DFT results

| Formula | Symmetry | Case | Theory | Mass of N2 liberated in step 1 per unit mass of starting material [%] |
|---|---|---|---|---|
| trigonal Re10VTiN6 | P3m1 | species: N2, start: crystal | r2SCAN | 0.40 |